Computed values

Formula  Symmetry  Case  Theory  Remark  Result
cubic diamond (C)  -  substitutional Ir dopant, spin magnetic moments of 1 and 0 μB in charge states 0 and -1, respectively  r2SCAN meta-GGA  -  total mass-weighted distortion ΔQ (0/-1) 1.73 amu^½ Å; maximum atomic displacement between charge states 0 and -1 0.11 Å
2H-AlN  -  substitutional Au impurity at the Al site, spin magnetic moments of 2 and 3 μB in charge states +2 and +1, respectively  HISS  -  total mass-weighted distortion ΔQ (+2/+1) 5.65 amu^½ Å; maximum atomic displacement between charge states +2 and +1 0.69 Å
monoclinic GaInO4Zn  P2/m  pair made of the Ga vacancy and a substitutional Sn impurity at the Ga site, cation-ordered structure, total magnetic moment 1 μB for q = +1 and 2 μB for q = 0, metastable configuration at q = +1  DD-r2SCAN  may be a broken-symmetry spin state; one charge is never the lowest (negative U); the spin is unsure  total mass-weighted distortion ΔQ (+1/0) 3.00 amu^½ Å; maximum atomic displacement between charge states +1 and 0 0.15 Å
monoclinic HfO2  P21/c  pair made of the H interstitial and the O vacancy, 3-fold Hf-coordinated O site, mean distance 2.08 Å, total magnetic moment 1 μB for q = 0 and 0 μB for q = -1, metastable configuration for q = -1  r2SCAN meta-GGA  one charge is never the lowest (negative U)  total mass-weighted distortion ΔQ (0/-1) 4.72 amu^½ Å; maximum atomic displacement between charge states 0 and -1 1.53 Å
bixbyite In2O3  -  pair made of the F interstitial and the In vacancy, indium site having 6 oxygen neighbours, mean distance 2.19 Å, excess of spin-up over spin-down worth 2 μB at charge 0 and 1 μB at charge -1  HISS  the same atoms are lower as another defect; one charge is never the lowest (negative U)  total mass-weighted distortion ΔQ (0/-1) 3.81 amu^½ Å; maximum atomic displacement between charge states 0 and -1 0.42 Å
zinc-blende AsGa  F-43m  pair made of the H interstitial and a substitutional Cu impurity at the Ga site, spin magnetic moments of 1 and 0 μB in charge states 0 and -1, respectively  DD-r2SCAN  -  total mass-weighted distortion ΔQ (0/-1) 1.65 amu^½ Å; maximum atomic displacement between charge states 0 and -1 0.06 Å
4H-SiC  P63mc  Mg on Si's site next to interstitial C, on the quasi-cubic site of Si, net spin 0 μB at charge +2 and 1 μB at charge +1, in a metastable form at charge +2  DD-r2SCAN  it has rearranged away from the named sites; the same atoms are lower as another defect  total mass-weighted distortion ΔQ (+2/+1) 1.06 amu^½ Å; maximum atomic displacement between charge states +2 and +1 0.13 Å
c-BN  -  substitutional Ti impurity at the B site, spin magnetic moments of 0 and 1 μB in charge states +1 and 0, respectively  HSE06 hybrid DFT  -  total mass-weighted distortion ΔQ (+1/0) 0.50 amu^½ Å; maximum atomic displacement between charge states +1 and 0 0.05 Å
α-quartz O2Si  P3221  pair made of the O vacancy and a substitutional C impurity at the Si site, total magnetic moment 0 μB for q = -2 and 1 μB for q = -3, metastable configuration at q = -2  DD-r2SCAN  it has rearranged away from the named sites; an unsure charge correction  total mass-weighted distortion ΔQ (-2/-3) 14.76 amu^½ Å; maximum atomic displacement between charge states -2 and -3 1.74 Å
cubic Cu2O  Pn-3m  H interstitial, total magnetic moment 1 μB for q = 0 and 0 μB for q = -1, metastable configuration at q = -1  r2SCAN meta-GGA  one charge would lose its carrier to a band  total mass-weighted distortion ΔQ (0/-1) 1.39 amu^½ Å; maximum atomic displacement between charge states 0 and -1 0.05 Å
baddeleyite (O2Zr)  -  substitutional Sc impurity at the Zr site, spin magnetic moments of 1 and 0 μB in charge states 0 and -1, respectively  r2SCAN meta-GGA  the same atoms are lower as another defect; depends on the cell's size  total mass-weighted distortion ΔQ (0/-1) 0.53 amu^½ Å; maximum atomic displacement between charge states 0 and -1 0.02 Å
wurtzite GaN  -  pair made of a substitutional Mg impurity at the Ga site and a substitutional Li impurity at the Ga site, spin magnetic moments of 1 and 0 μB in charge states -2 and -3, respectively  DD-r2SCAN  the pair isn't bound at some charges  total mass-weighted distortion ΔQ (-2/-3) 1.71 amu^½ Å; maximum atomic displacement between charge states -2 and -3 0.21 Å
β-Si3N4  P63/m  vacancy of Si next to interstitial H, net spin 1 μB at charge -2 and 0 μB at charge -3  HSE06 hybrid DFT  one charge is never the lowest (negative U)  total mass-weighted distortion ΔQ (-2/-3) 1.30 amu^½ Å; maximum atomic displacement between charge states -2 and -3 0.14 Å
corundum (Al2O3)  -  Ag interstitial, total magnetic moment 1 μB for q = 0 and 0 μB for q = -1, metastable configuration at q = 0  r2SCAN meta-GGA  one charge is never the lowest (negative U)  total mass-weighted distortion ΔQ (0/-1) 4.41 amu^½ Å; maximum atomic displacement between charge states 0 and -1 0.60 Å
cubic Y2O3  Ia-3  N on O's site, net spin 2 μB at charge +3 and 1 μB at charge +2  HISS  it has rearranged away from the named sites; one charge is never the lowest (negative U)  total mass-weighted distortion ΔQ (+3/+2) 2.56 amu^½ Å; maximum atomic displacement between charge states +3 and +2 0.17 Å
c-Si  -  pair made of a substitutional Zn dopant and a substitutional In dopant, spin magnetic moments of 1 and 0 μB in charge states 0 and -1, respectively  HSE06 hybrid DFT  -  total mass-weighted distortion ΔQ (0/-1) 0.84 amu^½ Å; maximum atomic displacement between charge states 0 and -1 0.05 Å
rock-salt MgO  -  substitutional Ga impurity at the Mg site, spin magnetic moments of 1 and 0 μB in charge states 0 and -1, respectively  HSE06 hybrid DFT  one charge is never the lowest (negative U)  total mass-weighted distortion ΔQ (0/-1) 1.47 amu^½ Å; maximum atomic displacement between charge states 0 and -1 0.13 Å
ordered Hf0.5Zr0.5O2  Pc  N interstitial, spin magnetic moments of 1 and 0 μB in charge states -2 and -3, respectively  DD-r2SCAN  one charge is never the lowest (negative U); the same atoms are lower as another defect  total mass-weighted distortion ΔQ (-2/-3) 3.61 amu^½ Å; maximum atomic displacement between charge states -2 and -3 0.18 Å
interstitial H near the interface of SiO2 with Al0.25Ga0.75N of either polarity  -  2.6 Å into Al0.25Ga0.75N from interface 2, N face (000-1) of Al0.25Ga0.75N against SiO2, bonded to 1 N at charge +1 and to 3 Al at charge -1  HSE06 hybrid DFT  one site in one model; its depth differs with its charge; this method missed its lab check; includes rebonding  mass-weighted distortion ΔQ (+1/-1) 9.5 amu^½ Å
ZrSiO4  I41/amd  vacancy of O, net spin 0 μB at charge 0 and 1 μB at charge -1  DD-r2SCAN  -  total mass-weighted distortion ΔQ (0/-1) 1.69 amu^½ Å; maximum atomic displacement between charge states 0 and -1 0.12 Å
beta-Ga2O3  C2/m  O interstitial, total magnetic moment 1 μB for q = -1 and 0 μB for q = -2, metastable configuration at q = -2  r2SCAN meta-GGA  one charge is never the lowest (negative U)  total mass-weighted distortion ΔQ (-1/-2) 4.74 amu^½ Å; maximum atomic displacement between charge states -1 and -2 0.35 Å
hexagonal La2O3  P-3m1  substitutional Ni impurity at the La site, spin magnetic moments of 1 and 0 μB in charge states -2 and -3, respectively  HSE06 hybrid DFT  it has rearranged away from the named sites  total mass-weighted distortion ΔQ (-2/-3) 5.40 amu^½ Å; maximum atomic displacement between charge states -2 and -3 0.52 Å
zinc-blende GaSb  -  substitutional O impurity at the Sb site, spin magnetic moments of 0 and 1 μB in charge states +1 and 0, respectively  HISS  one charge is never the lowest (negative U)  total mass-weighted distortion ΔQ (+1/0) 5.38 amu^½ Å; maximum atomic displacement between charge states +1 and 0 0.58 Å
zinc-blende SZn  F-43m  substitutional Pb impurity at the Zn site, spin magnetic moments of 0 and 1 μB in charge states +2 and +1, respectively  r2SCAN meta-GGA  -  total mass-weighted distortion ΔQ (+2/+1) 1.91 amu^½ Å; maximum atomic displacement between charge states +2 and +1 0.12 Å